TiCuRhGa (I-4m2), on the lattice of TiIrRhGa by GGA-PBEsol => calculated E_g 0.00 eV
B2Al3As5 (I-4m2) by HSE06 => mean atomic volume 18.9 Å³ per atom
HfSeTe (P3m1), at 4.5 gigapascals by LDA => calculated E_g 0.00 eV
hexagonal close-packed Zr, under +3% shear between [11-20] and [0001] by HSE06 => density of states within about 0.2 eV of the Fermi energy 0.612 states/eV per atom, avg. Fermi velocity v_F 4.744 10⁵ m/s